According to r2SCAN+U, BaV(BO3)2 (R-3) has a modulus of elasticity in shear of 47 GPa and a Young's modulus E of 123 GPa.